Computed values

- amorphous 4:1:1 indium-gallium-zinc oxide, O atom (neighbours Zn at 1.93 Å (which has 4 O), Zn at 1.95 Å (5 O), In at 2.08 Å (5 O); 2.64 Å from the defect) at interstitial H (charge -1; as H on metal; nearest metals In at 1.8 Å, In at 1.9 Å, Zn at 3.1 Å, In at 3.3 Å and Ga at 3.3 Å): r²SCAN (remark: such values missed their lab check; a learned potential made the glass; usually not the lowest form at this charge) ¹⁷O quadrupolar coupling constant C_Q 3.69 MHz, electric field gradient asymmetry parameter 0.86
- amorphous In-Ga-Zn oxide (In:Ga:Zn = 1:3:6), O atom (bonded to 1 Ga and 2 Zn; 2.01 Å from the defect) at interstitial H (charge -1; as a hydroxyl; nearest metals Zn at 2.5 Å, Zn at 2.6 Å, Zn at 2.7 Å, Ga at 2.8 Å and Ga at 2.8 Å): r²SCAN (remark: such values missed their lab check; a learned potential made the glass; metals trap two of the electrons, and in HSE06 such forms are almost never as stable as charge +1) ¹⁷O quadrupolar coupling constant C_Q 5.06 MHz, electric field gradient asymmetry parameter 0.62
- methylated a-SiO2 slab modeling SiOCH, bearing 2.8 Si-CH3 groups and 1.4 OH groups per nm², bis(cyclopentadienyl)dihydridomolybdenum adsorbed, 1.45 nm² cell: r2SCAN+rVV10 (remark: not checked against measurements; one patch of a glass that a learned potential made; the slab may have a lower form) molecular adsorption energy (negative if bound) -0.89 eV
- Co/Si-terminated CoSi2(110) bearing a Cp adlayer, 1.62 nm² cell: RPBE//rev-vdW-DF2 (remark: not checked against measurements; the surface itself rearranges) E_f per adsorbate at 3.1 nm⁻² (average, referenced to CH4(g) and H2(g)) 7.13 eV
- amorphous Ga2O3, O atom (neighbours Ga at 1.82 Å (which has 4 O), Ga at 1.91 Å (5 O), Ga at 1.93 Å (5 O); 2.64 Å from the defect) at an O vacancy (charge +2; the missing O was bonded to 3 Ga; nearest metals Ga at 2.6 Å, Ga at 2.8 Å, Ga at 2.8 Å, Ga at 3.0 Å and Ga at 3.2 Å), 1 eV broadening, energy scale calibrated to ZnO's measured peak: r2SCAN with a full core hole (remark: such values missed their lab check; a learned potential made the glass) O K-edge absorption threshold (taken at a cross-section of 0.25 Mb) 532.73 eV, absorption-weighted mean photon energy ⟨E⟩ at the O K edge from 528 to 548 eV 538.94 eV, energy of the 1st of 3 peaks in the oxygen K-edge X-ray absorption spectrum 534.7 eV, photon energy of O K-edge absorption peak 2 of 3 538.4 eV, energy position of peak 3 of 3 in the O K-edge absorption spectrum 544.8 eV
- alpha-Ge, W(Ge) center, neutral, 2 unpaired electrons, 1e20 defects/cm³: HSE06 (partly with r2SCAN force constants) + T-matrix and Boltzmann transport (remark: the same calculation in r2SCAN missed its lab check; leaves out scattering by the defect's spin or reorientation; from a small supercell, whose images affect the defect strongly) mode-averaged phonon-defect scattering rate at 0.5 THz with only the interatomic force constants (IFCs) perturbed 0.037 ns⁻¹, mode-averaged phonon-defect scattering rate at 1 THz with only the interatomic force constants (IFCs) perturbed 0.69 ns⁻¹, mode-averaged phonon-defect scattering rate at 1.5 THz with only the interatomic force constants (IFCs) perturbed 5.3 ns⁻¹, mode-averaged phonon-defect scattering rate at 2 THz with only the interatomic force constants (IFCs) perturbed 64 ns⁻¹, mode-averaged phonon-defect scattering rate at 3 THz with only the interatomic force constants (IFCs) perturbed 52 ns⁻¹, mode-averaged phonon-defect scattering rate at 4 THz with only the interatomic force constants (IFCs) perturbed 12 ns⁻¹
- Ti_ad on free-standing ML 2H-WS2: HSE06 (remark: the same atoms are lower as another defect; not checked against measurements) neutral defect formation energy (hcp titanium reference) 2.86 eV
- S at the Σ3 (112) symmetric tilt boundary with a [1-10] tilt axis in fcc iridium, substituting for Ir, 2.76 solute atoms per nm²: r²SCAN shortest sulfur-iridium distance 2.30 angstrom, net atomic charge of the S solute from Bader analysis -0.16 e, change in grain boundary normal expansion with respect to the clean boundary 0.06 angstrom
- Ta(CH3O)5 on the Al-terminated (110) surface of Al3Ta: detailed balance with unit sticking on optB88-vdW//rev-vdW-DF2 (remark: the same calculation in rev-vdW-DF2 missed its lab check on binding energies; some starts fell apart, so it may be short-lived) log10 of the desorption rate constant in s⁻¹ at 200 °C -16.4, log10 of the desorption rate constant in s⁻¹ at 300 °C -10.0, log10 of the desorption rate constant in s⁻¹ at 400 °C -5.5
- step from cyclo[CH(O)CH2CHCHCHCH]* and O* (initial state) to cyclo[CCH2CH(O)CHCHCH]* and OH* (final state) on the Mo(110) facet: harmonic transition-state theory on r2SCAN+rVV10//rev-vdW-DF2 (remark: the same calculation in rev-vdW-DF2 missed its lab check on barriers) log10 of the forward rate coefficient in s⁻¹ per surface site at 200 °C, for unit coverages of the reactants -2.9, log10 of the forward rate coefficient in s⁻¹ per surface site at 300 °C, for unit coverages of the reactants -0.1, log10 of the forward rate coefficient in s⁻¹ per surface site at 400 °C, for unit coverages of the reactants 1.9, log10 of the backward rate constant in site⁻¹ s⁻¹ at 300 °C and unit coverages 6.3
- khatyrkite (CuAl2), r2SCAN structure: r2SCAN + Boltzmann transport with a constant mean free path (remark: not checked against measurements) Δρ⊥/ρ0 (orbital, averaged over three axes, Bλ = 100 T·nm) 2.3 %, Δρ⊥/ρ0 (orbital, averaged over three axes, Bλ = 1000 T·nm) 53 %, orbital Δρ/ρ (B ∥ I, three-axis average, Bℓ = 100 T nm) 1.8 %, orbital Δρ/ρ (B ∥ I, three-axis average, Bℓ = 1000 T nm) 31 %
- NiAl [Pm-3m], step along [011] on the Al-ended (100) surface, unreconstructed, one layer high, from the vicinal (3 -1 1) surface with terraces 6.1 Å wide, lowest-energy edge termination in PBEsol at midway chemical potentials, whose least coordinated atom is Al with 7 neighbours, with 1 fewer Al atom per period than the crystal and its terraces would have: r2SCAN+rVV10 on rescaled PBEsol geometries (remark: this method missed its lab check) E_step per period (μ halfway between the pure-element limits) 505 meV, step formation energy β per unit length (chemical potentials halfway between the elemental limits) 125.1 meV/Å, nickel-rich step-edge formation energy per repeat (μ_Ni at its pure-element value) -183 meV, aluminum-rich step-edge formation energy per repeat (μ_Al at its pure-element value) 1194 meV